{"formula": "Ba3Ge2N2(20-1) surface", "sg": "#11", "xc": "RPBE", "RPBE adsorption energy of N2 [eV]": -0.30}